DFT results

With DD-PBE0 on HSE06 geometries, we obtain for Zn on Si's site in 4H-SiC (space group P63mc) (4H polytype, charge +1, spin 3/2, on the hexagonal site of Si, about C3v symmetry, nucleus: C with 4 Si at 1.88 to 1.89 Å, 2.95 Å from the atom with the most spin, mean of 6 alike) a carbon-13 contact hyperfine coupling of 2.61 MHz, a dipolar part of the ¹³C hyperfine interaction, (A∥ − A$_{iso}$)/2 of 2.20 MHz and a spin density integrated over the atom's Voronoi cell of 0.063 electrons.
With DD-PBE0 on HSE06 geometries, we obtain for a substitutional copper dopant (Cu$_\text{C}$) in diamond (C) (charge -2, spin 1/2, about Cs symmetry, nucleus: C with 4 C at 1.53 to 1.55 Å, 3.97 Å from the atom with the most spin) a carbon-13 contact hyperfine coupling of 21.1 MHz, a dipolar part of the ¹³C hyperfine interaction, (A∥ − A$_{iso}$)/2 of 2.52 MHz and a spin density integrated over the atom's Voronoi cell of 0.020 electrons.